DFT results

Calculations on LaNpCl6 in P-6 with r2SCAN+rVV10 yield a d_NN(Np–Cl) of 2.91 Å and a d_NN(La–Cl) of 2.94 Å.

Calculations on rhombohedral InIr8La3 in R3m, rhombohedral with r2SCAN yield an imaginary part of the interband dielectric function at 3 eV of 14 and an imaginary part of the interband dielectric function at 5 eV of 10.